According to HSE06+BSE, beta-yttrium disilicate has a binding energy E_bind of the lowest momentum-direct exciton of 0.801 eV and a BSE refractive index at 589 nm of 1.764. In the lab, Y2Si2O7 (phase not stated) shows a refractive index of 1.731 (at 589 nm, least principal value).
At the r²SCAN level, tetragonal BCCr₄ [P4/mbm] shows an E_f of -0.02 eV atom⁻¹.